Calculations on the etch step (*Ge)GeF3 + HF(g) + HF(g) → *GeH + GeF4(g) + HF(g) (HF breaking the last Ge-Ge back bond, with a second HF as the proton's relay; once the site has reacted with 2 HF) on Ge(111), with one H on each top Ge atom (1.25 nm² cell) with rev-vdW-DF2//r²SCAN+rVV10 (remark: not checked against measurements; may include the relief of strain in an etched pit; other bonds change too) yield an E(adsorbed products) − E(separated reactants) of 0.80 eV.
Calculations on the reaction Al(CH3)3* → Al(CH3)2* + CH3* on Al-terminated Al3Ti(110) precovered with 15.0 F per nm² (1.4 nm² cell) with optB88-vdW//rev-vdW-DF2 (remark: this method puts whole depositions too far uphill; the surface itself rearranges; the layer rearranges into a lower form than its reference; the layer has a lower arrangement that the search missed; may include a further rebuilding of the surface) yield a ΔE_rxn (species adsorbed separately) of -1.68 eV.
With optB88-vdW//rev-vdW-DF2, we obtain for dissociation of the RhO(1,3-cyclohexadiene) adsorbate into Rh(1,3-cyclohexadiene)* and O* on Rh(100) (chd: 1,3-cyclohexadiene) (remark: this method puts whole depositions too far uphill) a ΔE_rxn (species adsorbed separately) of -0.07 eV.
Calculations on Ni(CH2CHCH2)2* dissociation to Ni(CH2CHCH2)* + CH2CHCH2* on Ni2Al3(10-11)-Al with rev-vdW-DF2 (remark: this method puts whole depositions too far uphill) yield a ΔE_rxn (species adsorbed separately) of -0.89 eV.
Calculations on the reaction Ge-Se + HF → Ge-F + H-Se of one molecule with one Ge-Se bond in vitreous GeSe (single site chosen for a low-energy product: bond length 2.4 Å, Ge under attack with 4 Se neighbors, departing Se with 2 Ge neighbors and a bond angle of 94°) with r²SCAN on r²SCAN+rVV10 geometries (remark: the same calculation in r2SCAN+rVV10 missed its lab check on reaction energies; a learned potential made the glass) yield a ΔrE relative to the infinitely separated molecule and glass, negative if exoergic of -0.13 eV.
With rev-vdW-DF2, we obtain for CH3CH(CH3)NCHCH3(ads) → CH3CH(CH3)NCCH3(ads) + H(ads) on Al-terminated NiAl(100) (remark: not checked against measurements) a ΔE_rxn (species adsorbed separately) of -0.13 eV.
Calculations on the reaction Zn-O + H2 → Zn-H + H-O of one molecule with one Zn-O bond in vitreous ZnSnO3 (minimum encountered when sampling such bonds) with rev-vdW-DF2 on r²SCAN+rVV10 geometries (remark: the same calculation in r2SCAN+rVV10 missed its lab check on reaction energies; a learned potential made the glass; the search is unsure in glasses with a metal; reducing the cations instead may be far more favourable) yield a ΔrE relative to the infinitely separated molecule and glass, negative if exoergic of 0.38 eV.
With RPBE//rev-vdW-DF2, we obtain for the reaction Ru(cymene)(chd)* + O* → Ru(chd)* + cyclo[C(CH(CH3)2)CHCHC(CH3)(O)CHCH]* on Ru(10-11) (chd: 1,3-cyclohexadiene, cymene: p-cymene) (remark: this method puts whole depositions too far uphill; an adsorbate's ring lies on the surface, and has nearly left its metal) a ΔE_rxn (species adsorbed separately) of -1.67 eV.
Calculations on the etch step (*Si)(*SiH)SiBr2 + Br(g) → Si-Br-Si, with the radical bridging the two atoms whose bond has parted (Br• breaking the Si-Si chain bond; once the site has reacted with 1 HBr) on Si(110), with one H on each top Si atom (1.25 nm² cell) with HSE06-D3(BJ)//r²SCAN+rVV10 (remark: not checked against measurements; other bonds change too; without the halogen atom's spin-orbit coupling) yield an energy of the product relative to the separated reactants of -1.35 eV.
Calculations on the ligand transfer F* + NbCl5 → Cl* + NbFCl4, which hands Cl to a top Ga atom (originally bonded to 3 F and 2 O) on surface-fluorinated β-Ga2O3(010), 11.6 F nm⁻² (surface unit cell of 1.37 nm²) with RPBE//r²SCAN+rVV10 (remark: not checked against measurements; the ligand ends on another atom; the surface is metastable, as it has a lower form) yield a reaction energy from the most strongly bound state found to the separated products of 0.31 eV.
Calculations on the reaction Al(CH3)2Br* → Al(CH3)2* + Br* on Al-terminated D023-ZrAl3(110) with rev-vdW-DF2 (remark: this method puts whole depositions too far uphill) yield a ΔE_rxn (species adsorbed separately) of -0.03 eV.
With optB88-vdW//rev-vdW-DF2, we obtain for the surface step CCCHC(C)O* → CHCC* + CCO* on aluminum/copper-terminated η2-CuAl(001), cell axes b < c < a (remark: not checked against measurements; the surface itself rearranges) a ΔE_rxn (species adsorbed separately) of 0.73 eV.
Calculations on the loss of one H atom from adsorbed CH3CHCH2 to the Ir(100) surface, leaving CH3CHCH* and H* with rev-vdW-DF2 (remark: not checked against measurements) yield a ΔE_rxn (species adsorbed separately) of -0.29 eV.
With optB88-vdW//rev-vdW-DF2, we obtain for adsorbed CH3CH splitting into adsorbed CH3 and CH on tetragonal MoSi2(110) with Mo/Si termination (remark: not checked against measurements) a ΔE_rxn (species adsorbed separately) of -0.49 eV.
Calculations on the reaction H2O2* → OOH* + H* on Pt(111) with rev-vdW-DF2 (remark: not checked against measurements) yield a ΔE_rxn (species adsorbed separately) of 0.15 eV.
With r²SCAN+rVV10//rev-vdW-DF2, we obtain for the CH3C(C)NCCHN* → CH3C(C)NC* + HCN* step on a mixed Al/Co-terminated CoAl(110) slab carrying 2.2 co-adsorbed I per nm² (0.91 nm² surface supercell) (remark: not checked against measurements; the energy of spin polarization is rev-vdW-DF2's; the slab's lower magnetic state isn't used) a ΔE_rxn (species adsorbed separately) of -0.77 eV.
Calculations on *H2O + *Cl → *HCl + *OH on the mixed Al/Ru-terminated RuAl(110) surface with rev-vdW-DF2 (remark: not checked against measurements) yield a ΔE_rxn (species adsorbed separately) of 0.74 eV.
Calculations on the reaction Zn-O + HBr → Zn-Br + H-O of one molecule with one Zn-O bond in vitreous InGaZnO4 (typical Zn–O bond 1.97 Å, attacked Zn with 4 O, leaving O bonded to 1 Zn, 1 Ga and 2 In, angles to the bond 104°, 106° and 112°) with r²SCAN on r²SCAN+rVV10 geometries (remark: the same calculation in r2SCAN+rVV10 missed its lab check on reaction energies; a learned potential made the glass; other bonds change too; the search is unsure in glasses with a metal; the molecule falls apart with no barrier; includes a lasting rearrangement of the glass) yield a ΔrE relative to the infinitely separated molecule and glass, negative if exoergic of 1.38 eV.
With rev-vdW-DF2, we obtain for the reaction Mo(CH2CHCH2)Cp(CO)2* + O* → MoCp(CO)2* + CH2CH(CH2)O* on Mo(111) (remark: this method puts whole depositions too far uphill) a ΔE_rxn (species adsorbed separately) of 0.64 eV.
With r²SCAN+rVV10, we obtain for the reaction GaCl3(g) → GaCl2* + Cl* (dissociative adsorption; GaCl2 goes to the Al rest atom and Cl to the Al adatom) at an adatom and the nearest rest atom (bare Al and bare Al) on clean Al-adatom AlN(0001)-(2×2) surface (surface cell area 1.00 nm²) (remark: not checked against measurements; other bonds change too) an E(product) − E(separated reactants) of -4.19 eV.
Calculations on the reaction Hf(MeCp)2(CH3)* → Hf(MeCp)2* + CH3* on Si-terminated HfSi(210) (axes b < c < a) with r²SCAN+rVV10//rev-vdW-DF2 (remark: this method puts whole depositions too far uphill) yield a ΔE_rxn (species adsorbed separately) of 0.72 eV.
With RPBE//rev-vdW-DF2, we obtain for the reaction H2* + Cl* → HCl* + H* on Ru/Si-terminated CsCl-type RuSi(110) precovered with 8.2 Cl per nm² (0.97 nm² surface supercell) (remark: not checked against measurements; the layer rearranges into a higher form than its reference, and a lower one may exist; the surface itself rearranges; the layer rearranges into a lower form than its reference; the layer has a lower arrangement that the search missed; the search may have missed a lower arrangement of the layer) a ΔE_rxn (species adsorbed separately) of -0.54 eV.
With HSE06-D3(BJ)//r²SCAN+rVV10, we obtain for the etch step (*Si)GeH3 → *SiH + GeH2(g) (GeH2 leaving; once the site has reacted with 2 H2) on dimerized Si0.5Ge0.5(100)-(2×1) with all dimer atoms singly capped by hydrogen (on the Ge atom starting with three Ge–H bonds (1.53, 1.53, 1.54 Å) and one Ge–Si bond (2.40 Å), rupture of the 1.53 and 2.40 Å bonds, 1.22 nm² per cell) (remark: r2SCAN+rVV10 missed its lab check on desorption; may include the relief of strain in an etched pit; one random arrangement of the alloy) a reaction energy E_rxn with the separated products as the final state of 2.09 eV.
With r²SCAN+rVV10//rev-vdW-DF2, we obtain for the step in which adsorbed cyclo[C(CH3)(SiI2)CHCHCHCH] gives up I to the Si-terminated ZrSi2(021) surface (axes c < a < b), leaving cyclo[C(CH3)(SiI)CHCHCHCH]* (remark: not checked against measurements) a ΔE_rxn (species adsorbed separately) of -1.24 eV.
Calculations on the reaction O-H* + O-Ni(acac)* → (O)2Ni* + Hacac (later ligand exchange; following O-H* + Ni(acac)2 → O-Ni(acac)* + Hacac; the grafted Ni is bonded to one O, one OH and one Si of the surface) on amorphous SiO2 with 4.1 OH/nm² (surface cell area 1.45 nm²) with rev-vdW-DF2//r²SCAN+rVV10 (remark: not checked against measurements; a second program differs on some of this step's energies; a structure isn't fully relaxed; its electronic state is in doubt; one patch of a glass that a learned potential made) yield an energy change of reaction, final state = separated products of 3.00 eV and a product desorption energy of 2.29 eV.
With rev-vdW-DF2//r²SCAN+rVV10, we obtain for the reaction O-TiCl3* + O → O-TiOCl2* + Cl (ligand's substitution by a radical; following O-H* + TiCl4 → O-TiCl3* + HCl; the grafted Ti is bonded to one O and one OH of the surface) on anatase TiO2(001) ALD starting surface with 4.7 terminal hydroxyls (OH) per nm² (surface cell area 1.28 nm²) (remark: not checked against measurements) an E_rxn (separated products vs. separated reactants) of -0.71 eV.
With optB88-vdW//rev-vdW-DF2, we obtain for the surface reaction Al(CH3)2ClI* → Al(CH3)ClI* + CH3* on θ-phase CuAl2(101) (Al/Cu termination) (remark: this method puts whole depositions too far uphill) a ΔE_rxn (species adsorbed separately) of -0.31 eV.
Calculations on the reaction Si-O + H2S → Si-SH + H-O of one molecule with one Si-O bond in SiO2 glass with six Si atoms per OH group (represented by Si36O75H6) (3 typical bonds, averaged) with r²SCAN on r²SCAN+rVV10 geometries (remark: the same calculation in r2SCAN+rVV10 missed its lab check on reaction energies; the glass is a bond-switching model; at some sites the attacked bond doesn't fully break) yield a ΔrE relative to the infinitely separated molecule and glass, negative if exoergic of 1.85 eV.
With r²SCAN+rVV10//rev-vdW-DF2, we obtain for the dissociation of adsorbed H2 into 2 adsorbed H on Al-terminated Al3Ta(110) precovered with Ta at 15.8 atoms/nm² (1.4 nm² surface supercell) (remark: not checked against measurements; an adsorbed state may be short-lived; it may split as it lands) a ΔE_rxn (species adsorbed separately) of -2.07 eV.
Calculations on the reaction Sb (adatom) + Si (top layer) → Sb (top layer) + Si (adatom) (an adatom's exchange into the top layer) on clean Si(001)-2×1, strained by +1.5% in its plane (2.44 nm² cell) with HSE06-D3(BJ)//r²SCAN+rVV10 (remark: not checked against measurements; a bare dimer is flat rather than buckled in some state; on this stretched face a flat dimer may be lower) yield an energy of reaction of -0.13 eV.
Calculations on the reaction MoBr2* + H* → MoBr* + HBr* on Si-terminated Mo5Si3(110) with RPBE//rev-vdW-DF2 (remark: this method puts whole depositions too far uphill) yield a ΔE_rxn (species adsorbed separately) of 2.20 eV.
With rev-vdW-DF2 on r²SCAN+rVV10 geometries, we obtain for the reaction Si-O + NH3 → Si-NH2 + H-O of one molecule with one Si-O bond in SiOₓ (amorphous, x = 1.5, cell formula Si44O66) (single site chosen for a low-energy product: bond length 1.63 Å, Si under attack with 4 O neighbors, departing O with 2 Si neighbors and a bond angle of 153°) (remark: the same calculation in r2SCAN+rVV10 missed its lab check on reaction energies; the glass is a bond-switching model) a ΔrE relative to the infinitely separated molecule and glass, negative if exoergic of 0.03 eV.